- SRO (Pnma), +2.4% biaxial strain in (100), no Poisson relaxation: DFT-r2SCAN (remark: doubtful) density of electronic states g(E) within roughly 0.4 eV on either side of the Fermi level 0.872 states/eV per atom